Calculated properties

diamond cubic Si (Fd-3m), Ga on Si's site next to interstitial H, charge 0, Cs symmetry, atom: the defect's H, with 1 Si and 1 Ga as neighbours
functional: r²SCAN
bond angle Si-H-Ga: 163 degrees